First-principles data

- InAl2As3 (Cm), Cm order: HLE16 conduction-band effective mass 0.10 m₀
- Ba2NCl (#166): vdW-DF2 minimum optical phonon frequency ω_min at the Γ point (imaginary modes negative) 68.31 1/cm
- Zn2Hf7O16 (#148): SevenNet-0 (machine-learned potential) Voigt–Reuss–Hill shear modulus 68.51 GPa, polycrystalline Young's modulus (Hill) 182.7 GPa, second-order elastic constant C11 263.7 GPa, second-order elastic constant C12 148.4 GPa, second-order elastic constant C13 131.4 GPa, second-order elastic constant C33 290.3 GPa
- Nb2Fe7 (#69): PET-OMat-S (machine-learned potential) minimum optical phonon frequency ω_min at the Γ point (imaginary modes negative) 78.30 1/cm
- CsMnFeCl6 (#163): DFT-r2SCAN (remark: not the ground state) atomic volume 31.1 Å³ per atom
- TiGaBr6 (R-3): PBEsol+DMFT calculated band gap E_g 0.00 eV
- NaBaCoH6 (#216), applied [110]–[001] shear of +3.38%: DFT-HSE06 calculated band gap E_g 4.41 eV
- AuInGeSe2S2 (#5), +1.6% [100] uniaxial strain, lateral dimensions fixed: DFT (LDA) conduction-band effective mass 0.11 m₀
- n = 2 Ruddlesden–Popper Ba3Hf2S7: DFT-HSE06 atomic volume 26.2 Å³ per atom
- WTiTe4 (#8): r2SCAN+rVV10 enthalpy of formation -0.35 eV atom⁻¹
- Mo3NbCN2 (#44): DFT-PBEsol atomic volume 11.1 Å³ per atom
- TiMo2 (#194): DFT (LDA) D(E) averaged from about 0.4 eV below to about 0.4 eV above E_F 0.779 states/eV per atom